Crystal & Case & Theory & Remark & Result \\
\hline
H interstitial in amorphous In-Ga-O (In:Ga = 1:1) & 180-atom supercell, sample 5 & r2SCAN & a learned potential made the glass; the activation energy is too high, to judge by measurements & percolation barrier for migration, referenced to the deepest site, charge +1 1.35 eV \\
H interstitial in amorphous Ga-Zn-O (Ga:Zn = 5:1) & 174-atom supercell, sample 4 & DD-PBE0 & a learned potential made the glass; the activation energy is too high, to judge by measurements & percolation barrier for migration, referenced to the deepest site, charge +1 1.70 eV \\
H interstitial in amorphous In-Ga-O (In:Ga = 2:1) & 180-atom supercell, sample 8 & r2SCAN & a learned potential made the glass; the activation energy is too high, to judge by measurements & percolation barrier for migration, referenced to the deepest site, charge +1 1.44 eV \\
H interstitial in low-density amorphous InGaZnO$_{4}$ (4.75 g/cm³) & sample-averaged value & HISS & a learned potential made the glass; the activation energy is too high, to judge by measurements & percolation barrier for migration, referenced to the deepest site, charge +1 1.71 eV \\
H at an interstitial site in amorphous In-Ga-Zn oxide (In:Ga:Zn = 1:3:6 at. ratio) & 154-atom supercell, sample 3 & HSE06 (relaxed in HSE06) & a learned potential made the glass; the activation energy is too high, to judge by measurements & percolation barrier for migration, referenced to the deepest site, charge +1 1.27 eV \\
oxygen vacancy in amorphous indium–gallium–zinc oxide (In:Ga:Zn atomic ratio 5:1:6) & 162-atom supercell, sample 6 & HSE06 (relaxed in HSE06) & a learned potential made the glass; not checked against measurements & percolation barrier for migration, referenced to the deepest site, charge +2 0.98 eV \\
interstitial H in amorphous In-Ga-Zn oxide (In:Ga:Zn = 1:3:2) & 168-atom sample no. 3 & r2SCAN & a learned potential made the glass; the activation energy is too high, to judge by measurements & percolation barrier for migration, referenced to the deepest site, charge +1 1.78 eV \\
H interstitial in amorphous In-Zn-O (In:Zn = 1:5) & 150-atom supercell, sample 1 & DD-PBE0 & a learned potential made the glass; the activation energy is too high, to judge by measurements & percolation barrier for migration, referenced to the deepest site, charge +1 1.34 eV \\
O vacancy in amorphous In–Zn–O with a cation ratio In:Zn of 2:1 & 168-atom supercell, sample 1 & r2SCAN & a learned potential made the glass; not checked against measurements & percolation barrier for migration, referenced to the deepest site, charge +2 0.85 eV \\
H at an interstitial site in amorphous In-Ga-Zn oxide (In:Ga:Zn = 3:2:1 at. ratio) & 174-atom supercell, sample 4 & HISS & a learned potential made the glass; the activation energy is too high, to judge by measurements & percolation barrier for migration, referenced to the deepest site, charge +1 1.56 eV \\
an O vacancy in amorphous In-Zn oxide (In:Zn = 1:3) & 153-atom sample no. 3 & r2SCAN & a learned potential made the glass; not checked against measurements & percolation barrier for migration, referenced to the deepest site, charge +2 1.54 eV \\
oxygen vacancy in amorphous indium–gallium–zinc oxide (In:Ga:Zn atomic ratio 4:1:1) & 174-atom supercell, sample 4 & HSE06 & a learned potential made the glass; not checked against measurements; corrected for the glass's own relaxation & percolation barrier for migration, referenced to the deepest site, charge +2 1.59 eV \\